## bare α-Al2O3(0001), reaction Al* + SiCl4(g) → [1 Si in Al's place, with 1 Cl adsorbed]* + AlCl3(g) at a top Al atom (originally bonded to 3 O), 1.37 nm² cell
ωB97M-V//r2SCAN+rVV10 results
remark: not checked against measurements
conversion energy ΔE$_{conv}$: -1.83 eV

## bare monoclinic HfO2(-111), reaction Hf* + 2 AlCl3(g) → [2 Al in Hf's place, with 2 Cl adsorbed]* + HfCl4(g) at a top Hf atom (originally bonded to 6 O), 1.31 nm² cell
rev-vdW-DF2//r2SCAN+rVV10 results
remark: not checked against measurements
conversion energy ΔE$_{conv}$: -2.78 eV

## clean β-Ga$_{2}$O$_{3}$(010), reaction Ga* + TiCl4(g) → [1 Ti in Ga's place, with 1 Cl adsorbed]* + GaCl3(g) at a top Ga atom (originally bonded to 3 O), surface area of 1.37 nm² per cell
rev-vdW-DF2//r2SCAN+rVV10 results
remark: not checked against measurements; the surface is metastable, as it has a lower form
conversion energy ΔE$_{conv}$: -1.93 eV

## clean (111) surface of bixbyite In$_{2}$O$_{3}$, reaction In* + GaCl3(g) → [1 Ga in In's place]* + InCl3(g) at a top In atom (originally bonded to 5 O), surface area of 1.78 nm² per cell
r2SCAN+rVV10 results
remark: not checked against measurements
conversion energy ΔE$_{conv}$: 0.28 eV